Formula	Space group	Theory	Largest screened d-shell local moment in the paramagnetic phase [μB]	max. instantaneous d moment [μB]	Quasiparticle mass enhancement
MoTaNb2C2	P3m1, trigonal	PBEsol+DMFT	0.074	1.744	1.068